First-principles data

According to rev-vdW-DF2, the band of the Si-Si stretch of SiH3 bonded to Si (one mode per cell) at the reacting site after the step Si2H6(g) → Si2H5* + H* (at the two atoms of one dimer (bare Si and bare Ge)) on Si(001)-(2×1) slab with the remaining surface sites passivated by hydrogen (2.4 nm² cell) (remark: not checked against measurements; the product may have lower forms) has an infrared intensity (per cell, field normal to the surface) of 0.7 km/mol.
According to rev-vdW-DF2, the band of the Si-O stretch of OH bonded to Hf and Si (mixed with the motion of the slab's own bonds; one mode per cell) at the reacting site after the step Hf-O-H* + SiH3(NiPr2) → Hf-O-SiH3* + HNiPr2 (earlier: HfCl4 binds at O-H and loses Cl as HCl, then H2O replaces the grafted group's Cl with OH, releasing HCl (three times)) on OH-terminated α-cristobalite SiO2(101) with 4.9 single Si-OH groups per nm² (1.6 nm² cell) (remark: not checked against measurements; the product may have lower forms) has an infrared intensity (per cell, field normal to the surface) of 83 km/mol.